Simulation summary

[PBEsol] copper dialuminide (I4/mcm), Cl randomly substituted for Al, 9% of Al sites, equivalent to 6.2 per 100 total lattice sites (remark: the lattice partly rebuilt itself on relaxing): typical Cl–Cl NN distance = 3.33 Å, typical interatomic distance from chlorine to the closest copper atom = 2.62 Å, typical interatomic distance from chlorine to the closest aluminum atom = 2.39 Å, typical Cu–Cu NN distance = 2.43 Å, typical interatomic distance from copper to the closest aluminum atom = 2.48 Å, typical Al–Al NN distance = 2.72 Å
[r2SCAN] polar orthorhombic (Pca21) Hf0.5Zr0.5O2 with Ti on 12.5% of the cation sites, clamped to the polar phase's (001) plane at -2% biaxial strain, in its own lowest orientation, one quasi-random Hf14Zr14Ti4O64 cell (remark: not checked against measurements): min(apc, bpc, cpc) = 4.909 Å, intermediate axis length of the pseudocubic unit cell = 5.161 Å, longest cell edge in the pseudocubic setting = 5.285 Å
[ωB97X-D3(BJ)] the reactant complex of the gas-phase oxidative addition Co(CO)3 + HBr → CoHBr(CO)3, doublet: Br-H bond length (bond that breaks during the reaction) = 1.43 Å, Mayer bond order of the Br–H bond broken in the reaction = 0.95, Co–Br distance (bond formed in the reaction) = 2.45 Å, Mayer bond index of the Co-Br bond that the reaction creates = 0.41, Co–H distance (bond formed in the reaction) = 3.13 Å, Mayer bond index of the Co-H bond that the reaction creates = 0.00
[ωB97M-V//ωB97X-D3(BJ)] an intermediate of the gas-phase ligand exchange Rh(C2H4)2(acac) + GeH4 → RhH(C2H4)2 + GeH3OC(CH3)(CHC(CH3)(O)), singlet, whose only reacting bonds are the old Rh-O and the new Rh-H; acac: acetylacetonate (remark: not checked against measurements): ΔH(298 K) relative to separated reactants = -5.5 kJ/mol
[PBEsol ΔSCF on r²SCAN geometries] monoclinic hafnium(IV) oxide, Al-for-Hf substitution paired with a S-for-O substitution, charge -1, on the O site with 4 Hf at 2.14 to 2.25 Å, atom: S with 1 Al at 2.24 Å, 3 Hf at 2.48 to 2.54 Å and 5 O at 2.72 to 2.85 Å, part of the defect (remark: such values missed their lab check, which had only other elements): S 2p core-level shift with respect to S_O in the 0 charge state = 0.11 eV
[ωB97X-D3(BJ)] intermediate of the gas-phase ligand exchange ScCp2Cl + Al(CH3)3 → Sc(CH3)CpCl + Al(CH3)2Cp, spin singlet, original and newly formed bonds coexisting: Sc-C bond length (bond that breaks during the reaction) = 2.48 Å, Mayer bond order of the Sc–C bond broken in the reaction = 1.49, Al-C bond length (bond that breaks during the reaction) = 2.01 Å, Mayer bond order of the Al–C bond broken in the reaction = 0.78, Sc–C distance (bond formed in the reaction) = 2.49 Å, Mayer bond index of the Sc-C bond that the reaction creates = 0.48
[r2SCAN] AlInSSe2 monolayer (α-In2Se3 type, Se-Al-S-In-Se bottom to top), reversed state with the fourfold cation uppermost, in-plane lattice held at the polar value, polar state having the fourfold cation beneath (remark: not checked against measurements): vacuum-aligned VBM (upper-side vacuum) = -5.393 eV, energy of the conduction band bottom with the top-side vacuum level set to zero = -3.543 eV
[ωB97X-D3(BJ)] gas-phase formation of Pt(CH3O)2(CO)2 and CH4 from Pt(CH3O)(CH3)(CO)2 and CH3OH by protonolysis: 298 K reaction entropy at 1 bar = -31.0 J/(mol K), zero-point vibrational energy contribution to the heat of reaction = -3.1 kJ/mol
[PBEsol] tantalum trialuminide (I4/mmm), D022 structure, under a constant hydrostatic tension of 2 GPa: a-axis lattice constant = 3.849 Å, lattice constant c = 8.547 Å
[r²SCAN on HSE06 geometries] elemental silicon, Cu interstitial, charge 0, spin 1/2, about Td symmetry, nucleus: Cu with 10 Si at 2.42 to 2.76 Å, part of the defect and with the most spin (remark: not checked against measurements; probably depends on the cell's size): nuclear quadrupole coupling constant e²qQ/h of ⁶³Cu = 0.00 MHz
[r2SCAN] hafnium zirconate (Pc), N-for-O substitution paired with a Sr-for-Hf substitution, polar orthorhombic phase, Hf and Zr in alternate (001) planes, charge +1, at a 3-fold site of O, C1 symmetry, local vibrational mode: the only one (remark: its lab check passed, but had no case like this): harmonic ¹⁴N → ¹⁵N isotope shift for the defect N atom = -17.5 cm^-1, harmonic wavenumber shift Δν for ¹⁸O-for-¹⁶O substitution at one oxygen atom 1.47 Å from the defect's nitrogen = -14.2 cm^-1
[r²SCAN+rVV10] hydrogen-passivated Ge(100)-2×1 surface with one hydrogen atom on each dimer atom, etch step (*Ge)2(*GeH)Ge• + CH2F2(g) → (*Ge)2(*GeH)GeF + CH2F(g) (the dangling bond taking F from CH2F2), in-plane cell area of 1.28 nm² (remark: this method missed its lab check on barriers; semilocal DFT tends to lower or remove radicals' barriers): activation energy from the adsorbed state = 1.22 eV, ΔETS vs. isolated reactants = 1.00 eV, activation energy of the reverse reaction starting from the adsorbed products = 0.96 eV, ΔE_overall (maximum of later-state minus earlier-state energy, incl. desorption) = 1.22 eV
[PW6B95-D3(BJ)//ωB97X-D3(BJ)] gas-phase protolysis MgCp2 + HCOOH → Mg(HCOO)Cp + CpH (remark: the same calculation in ωB97M-V missed its lab check on activation energies): H(TS) − H(separated reactants) at 298 K on the singlet (S = 0) surface = -17.9 kJ/mol
[RPBE//rev-vdW-DF2] the reaction SiH3N(CH3)2* → SiH2N(CH3)2* + H* on Si/Ti-terminated Ti5Si3(0001) (remark: not checked against measurements; the program warned about an electronic state): reaction energy relative to isolated adsorbed species, without coadsorbate interactions = -1.10 eV
[r2SCAN] indium monophosphide, O-for-P substitution paired with a P antisite on the In site, charge +1, C3v symmetry, local vibrational mode: the 4th highest of 7 found about its light atoms, mostly of atoms other than the defect's O and P, in a phonon gap (remark: its lab check passed, but had no case like this; further local modes may be missing): harm. freq. = 268 cm^-1
[r2SCAN] Rh in bcc Mo at the Σ = 3 symmetric tilt boundary, GB plane (111), rotation axis [1-10], solute coverage of one atom per 0.69 nm² (remark: not checked against measurements): solute energy at the most stable free-surface site on either side of the fracture, relative to substitutional solution in bulk Mo (negative = segregates) = -1.24 eV
[r²SCAN+rVV10] near-interface trivalent germanium (two Ge back bonds, one O back bond), GeO2 on Ge(001), 0.9 Å into the Ge from interface 1, total charge 0, reaction: Ge• + HF → Ge-F + H (remark: one path at one site in one model; a route with other bond changes is lower; an end point may not be fully relaxed; the climb out of an intermediate well exceeds this barrier; more than one step, with one saddle converged; the path dips below its end; not checked against measurements): energy of the transition state relative to the final state = 0.15 eV
[r²SCAN+rVV10] La2O3 bulk (P-3m1), etch reaction 1/2 La2O3(s) + 3 CH3COOH(g) → La(CH3COO)3(g) + 1.5 H2O(g): overall ΔE per removed atom = 0.09 eV
[rev-vdW-DF2] COOH on the Rh(111) surface at a hexafluoroacetylacetonate precoverage of 1.3 nm⁻², 1.57 nm² cell, hfac: hexafluoroacetylacetonate (remark: this method missed its lab check on clean surfaces): E_f [H2O(g)/CH4(g)/H2(g) reference] = 0.97 eV
[LAK on r²SCAN geometries] amorphous Ga-Zn mixed oxide with a molar Ga-to-Zn ratio of 1:5, Zn atom (bonded to 4 O; 2.45 Å from the defect) at interstitial H (charge -1; as a hydroxyl; nearest metals Ga at 2.4 Å, Zn at 2.4 Å, Zn at 2.8 Å, Zn at 3.0 Å and Zn at 3.1 Å) (remark: such values missed their lab check; a learned potential made the glass; metals trap two of the electrons, and in HSE06 such forms are almost never as stable as charge +1; includes a lasting rearrangement of the glass): ⁶⁷Zn NQCC (C_Q) = 19.2 MHz
[HSE06 ΔSCF on r²SCAN+rVV10 geometries] β-Si3N4(0001) with 6.0 Si-H and 6.0 NH per nm², O atom (in HO2; bonded to O, and to Si of the surface) of reacted O2 (turned into HO2 (with H from the slab, on Si)), coverage 0.67 × 10¹⁴ cm⁻² (remark: not checked against measurements; other products may be lower; less sure, as electrons probably drifted into a level that the hole pulls down): ΔEB(O 1s) relative to O bound to 2 H in H2O(g) = -2.57 eV
[r2SCAN] bare (100)-oriented ZrN surface, recoil ejection of Zr from the surface, momentum imparted along the outward normal to Zr lying 0.14 Å below the uppermost atom and held to the surface by 5 Zr-N bonds, 0.84 nm² surface cell at 0 K: mean length of its Zr-N bonds to the surface before the kick = 2.27 Å, net Bader charge of the kicked zirconium atom prior to recoil = 1.96 e, average QTAIM charge of the N atoms directly bonded to it before the impulse = -1.92 e
[r²SCAN ΔSCF on r²SCAN+rVV10 geometries] hydroxylated α-cristobalite SiO2(101) (single silanols, 4.9 OH/nm²), O atom (in H3O2Si; bonded to H and O; accepting an H bond from O, donating an H bond to O) of the adsorbed product of the step O-SiH3* + H2O2 → O-SiH2(OOH)* + H2 (earlier: SiH3(NiPr2) binds at O-H and loses NiPr2 as HNiPr2), coverage 0.61 × 10¹⁴ cm⁻² (remark: not checked against measurements; the product may have lower forms; less sure, as electrons probably drifted into a level that the hole pulls down): chemical shift ΔEb of the O 1s photoelectron line, referred to O attached to H and a second O in gas-phase H2O2 = -1.35 eV, core-hole screening contribution to the O 1s binding-energy shift relative to O bonded to H and O in gaseous H2O2 = -1.78 eV
[HSE06 on r²SCAN geometries] amorphous In-Ga oxide (In:Ga = 1:5), O atom (bonded to 2 Ga; 3.90 Å from the defect) at an O vacancy holding one H (charge +1; as H on metal; the missing O was bonded to 4 Ga; nearest metals Ga at 1.9 Å, Ga at 2.1 Å, Ga at 2.5 Å, Ga at 2.7 Å and Ga at 3.0 Å) (remark: such values missed their lab check; a learned potential made the glass; the structure isn't a minimum in HSE06; includes a lasting rearrangement of the glass): C_Q(¹⁷O) = 5.42 MHz